With ωB97X-D3(BJ), we obtain for the reactant complex of the gas-phase abstraction Ni(tmeda)Cl2 + F → Ni(CH3N(CH2)CH2CH2N(CH3)CH3)Cl2 + HF (doublet; tmeda: tetramethylethylenediamine) (remark: spin-contaminated) a r_C–H (bond cleaved in the reaction) of 1.09 Å, a Mayer bond order (MBO) of the C–H bond cleaved during the reaction of 0.95, a r(F–H) for the bond made in the reaction of 2.11 Å and a Mayer bond order (MBO) of the F–H bond created during the reaction of 0.02.
With LAK on r2SCAN geometries, we obtain for an O atom (bonded to 3 Ga; 2.97 Å from the defect) at interstitial H (charge +1; as a hydroxyl; nearest metals Ga at 2.4 Å, Zn at 2.4 Å, Ga at 2.6 Å, Ga at 3.1 Å and Ga at 3.3 Å) in gallium zinc oxide (amorphous, 2 Ga per 1 Zn) (remark: such values missed their lab check; a learned potential made the glass) an oxygen-17 quadrupolar coupling C_Q of 6.47 MHz.
Calculations on interstitial H in 2H-WS2 (space group P63/mmc) (net spin 1 μB at charge 0 and 0 μB at charge -1) with DD-r2SCAN (remark: such values missed their lab check) yield a vertical emission energy for radiative capture of an electron by the defect in charge state 0 of 0.23 eV, a vertical optical ionization energy, electron to the conduction band, initial charge state -1 of 0.45 eV, a vertical transition energy for radiative hole capture, initial charge state -1 of 1.06 eV and an E_opt (vertical), hole photoionization to the valence band from charge 0 of 1.28 eV.
Calculations on an ordered monolayer of the carboxylic acid C11H5F17O2 (R-COOH → RCOO* + ½ H2, R = 1H,1H,2H,2H-perfluorodecyl) on bare Rh(111) surface (2.3 molecules per nm², 1 per cell) with rev-vdW-DF2 (remark: not checked against measurements) yield an energy of reaction per attached molecule starting from the unfunctionalised substrate and the gas (negative if downhill) of -1.36 eV, a SAM formation energy per area vs the unfunctionalized surface and gas-phase precursor (favorable when negative) of -3.1 eV/nm² and a WF of the uncoated surface of 5.46 eV.
Calculations on an In atom (bonded to 6 O at 2.12 to 2.23 Å) in amorphous In-Ga-Zn oxide (In:Ga:Zn = 10:1:1) (defect-free, quenched sample 5) with r²SCAN (remark: such values missed their lab check, which had only other elements; a learned potential made the glass) yield a C_Q(¹¹⁵In) of 110 MHz and an electric field gradient asymmetry parameter of 0.35.
With r2SCAN+rVV10, we obtain for wurtzite GaN with 33.3% Gd on the cation sublattice ((0001) film at +3% biaxial strain, one quasi-random Ga32Gd16N48 cell, uniform polarization reversal through the layered hexagonal structure) (remark: this method missed its lab check; real films switch at far lower fields) an intrinsic coercive field from max. dE/dP along the path, forward switching of 23.4 MV/cm and an intrinsic switching field from the maximum slope of the energy path, backward of 23.7 MV/cm.
With r2SCAN on PBEsol geometries, we obtain for Nb on Al's site at the 1/2⟨110⟩ 60° dislocation in Al (space group Fm-3m) (Burgers vector 1/2⟨110⟩, line along ⟨110⟩, glide plane (111), one defect per 8.5 Å of line) (remark: this method missed its lab check; only the best place tried, as it's hardly bound or is repelled) a segregation energy to the dislocation, sign chosen so that positive means attraction of -0.01 eV.
With r2SCAN+rVV10, we obtain for the etch step *Zr + *OH + HI(g) → *Zr-I + H2O(g) (HI turning OH into H2O) on hydroxylated monoclinic ZrO2 (-111) surface with terminal OH, bridging OH and H2O at 2.3, 2.3 and 2.3 nm⁻² (1.33 nm² cell) a computed band gap of the thin slab before the reaction step, including surface states of 4.48 eV and a computed thin-slab band gap including surface states after the reaction step and removal of any gaseous product of 3.66 eV.
Calculations on CH3CH(CH3)OH(ads) → CH3CH(CH2)OH(ads) + H(ads) on Mo(110) at a F precoverage of 10.7 nm⁻² (1.12 nm² cell) with harmonic transition-state theory on RPBE//rev-vdW-DF2 (remark: the layer has a lower arrangement that the search missed; the layer rearranges into a higher form than its reference, and a lower one may exist; any barrier to entering the layer is left out; may be too fast, as any rise to the separated fragments isn't counted) yield a common logarithm of the reaction probability per surface collision from the gas phase at 300 °C, layer blocking not included of -14.3.
With r2SCAN-D4//ωB97X-D3(BJ), we obtain for the gas-phase silylation MoOCl3 + SiH2Cl2 → MoO(SiHCl2)Cl2 + HCl (remark: not checked against measurements) a ΔH‡ (298 K, doublet path, vs. separated reactants) of 98.9 kJ mol⁻¹.
With PBEsol (partly with r2SCAN force constants) + T-matrix and Boltzmann transport, we obtain for Si-site Nb in 4H-silicon carbide (4H polytype, quasi-cubic (k) Si site, charge -1, 2 unpaired electrons, no free-carrier scattering, averaged over directions) (remark: the same calculation in r2SCAN missed its lab check on dopants that give free carriers; the defect's scattering is probably a little low; leaves out scattering by the defect's spin or reorientation; rough, as it's largely extrapolated to long waves; rough, as its electronic state depends on the k-points; sensitive to a small gap between the defect's levels) a lattice thermal conductivity at 300 K for a defect concentration of 1 × 10²¹ cm⁻³ of 55.2 W m-1 K-1.
Calculations on the MoSi2(110) surface step SiClI3(a) → SiI3(a) + Cl(a) (tetragonal phase, Mo/Si-terminated) with RPBE//rev-vdW-DF2 (remark: not checked against measurements) yield a Δ_rE for separately adsorbed species of -0.58 eV.